Simulation summary

| Crystal | Case | Method | Remark | Result |
|---|---|---|---|---|
| amorphous In-Ga-Zn oxide (In:Ga:Zn = 1:3:6) | O atom (bonded to 1 In, 1 Ga and 2 Zn; 3.43 Å from the defect) at interstitial H (charge +1; as a hydroxyl; nearest metals Zn at 2.4 Å, Zn at 2.4 Å, Zn at 2.5 Å, Ga at 2.6 Å and Zn at 2.6 Å) | LAK on r2SCAN geometries | such values missed their lab check; a learned potential made the glass | ¹⁷O C_Q 2.47 MHz |
| cubic GaN (110) slab model (rock salt, Fm-3m, 10 cation layers, no substrate) | 2×2 supercell, 3 H2O adsorbed on each surface per 50 Å² cell | r2SCAN+rVV10 | not checked against measurements; the film's outer layers changed phase | cation interlayer relaxation Δd_1,2 vs. bulk (counted from the surface inward, top and bottom averaged) 27.1 %; cation interlayer relaxation Δd_2,3 vs. bulk (counted from the surface inward, top and bottom averaged) -1.8 %; cation interlayer relaxation Δd_3,4 vs. bulk (counted from the surface inward, top and bottom averaged) 3.4 %; cation interlayer relaxation Δd_4,5 vs. bulk (counted from the surface inward, top and bottom averaged) -1.8 %; cation interlayer relaxation Δd_5,6 vs. bulk (counted from the surface inward, top and bottom averaged) 1.4 % |
| Cl* on Si-terminated Mo3Si(110) with N preadsorbed at a coverage of 14.8 nm⁻² | 1.35 nm² of surface per periodic cell | r2SCAN+rVV10//rev-vdW-DF2 | the same calculation in rev-vdW-DF2 missed its lab check on clean surfaces; the surface itself rearranges; the layer rearranges into a lower form than its reference; the layer has a lower arrangement that the search missed; may include a further rebuilding of the surface | surface binding energy of the adsorbate, E_b (negative if bound) -4.12 eV |
| solid MnSn(CO)5Cl3 | molecular crystal, space group P21/c, 8 formula units per primitive cell | rev-vdW-DF2 | this method missed its lab check on differences between like compounds | change in zero-point vibrational energy (ZPVE) upon sublimation -2.9 kJ mol⁻¹ |